{"formula": "a-Si–Al–O–N (20.3 at.% Si, 19.5 at.% Al, 40.3 at.% O and 19.8 at.% N)", "xc": "r2SCAN", "remark": "a learned potential made the glass", "static relative permittivity εr": 8.30}
{"formula": "a-Hf–Al–Si–O (26.5 at.% Hf, 4.1 at.% Al, 3.4 at.% Si and 66 at.% O)", "xc": "r2SCAN+rVV10", "remark": "a learned potential made the glass", "volumetric mass density [g/cc]": 8.303, "Young's modulus [GPa]": 152, "mean number of nearest neighbours around a cation": 6.06, "average bond length [angstrom]": 2.053, "formation energy [eV atom⁻¹]": -3.58}
{"formula": "Si0.06Sb0.09S0.85 glass", "xc": "HSE06", "remark": "a learned potential made the glass", "theoretical E_gap (excl. tail states) [eV]": 2.76}
{"formula": "amorphous Zr63Hf26Ge11 oxide", "xc": "r2SCAN with HSE06's shift", "remark": "a learned potential made the glass", "theoretical Tauc gap [eV]": 5.17, "optical constant n at 633 nm": 2.127}
{"formula": "a-Al–Sr–Si–O (22.8 at.% Al, 12.8 at.% Sr, 5.8 at.% Si and 58.6 at.% O)", "xc": "a learned potential", "volumetric mass density [g/cc]": 3.326, "atomic number density ρ0 [atoms/nm³]": 70.53, "mean cation co-ordination number": 4.983}
{"formula": "amorphous Si47Te53", "xc": "r2SCAN", "remark": "a learned potential made the glass", "static relative permittivity εr": 11.2}
{"formula": "a-Sn–In–Ga–Zn–O (22.3 at.% Sn, 9 at.% In, 2.9 at.% Ga, 1.8 at.% Zn and 64.1 at.% O)", "xc": "r2SCAN+rVV10", "remark": "a learned potential made the glass", "volumetric mass density [g/cc]": 6.549, "Young's modulus [GPa]": 116, "mean number of nearest neighbours around a cation": 5.66, "average bond length [angstrom]": 2.074, "formation energy [eV atom⁻¹]": -1.77}
{"formula": "a-Al–Si–Na–O (28.6 at.% Al, 7.3 at.% Si, 4.4 at.% Na and 59.7 at.% O)", "xc": "r2SCAN", "remark": "a learned potential made the glass", "static relative permittivity εr": 6.89}
{"formula": "a-La–Zr–Hf–Ti–O (18.2 at.% La, 7.6 at.% Zr, 6.5 at.% Hf, 4 at.% Ti and 63.6 at.% O)", "xc": "r2SCAN with HSE06's shift", "remark": "a learned potential made the glass", "theoretical Tauc gap [eV]": 4.77, "optical constant n at 633 nm": 2.091}
{"formula": "a-In–Al–Zn–O (19.3 at.% In, 16.4 at.% Al, 5.3 at.% Zn and 58.9 at.% O)", "xc": "r2SCAN", "remark": "a learned potential made the glass", "static relative permittivity εr": 12.2}
{"formula": "a-SiSe (atomic ratio Si:Se = 43:57)", "xc": "r2SCAN with HSE06's shift", "remark": "a learned potential made the glass; this method failed a lab check: Tauc gap, between like materials", "theoretical Tauc gap [eV]": 2.26}
{"formula": "a-In22.2Zn22.2O55.6", "xc": "r2SCAN with HSE06's shift", "remark": "a learned potential made the glass", "optical constant n at 633 nm": 2.156}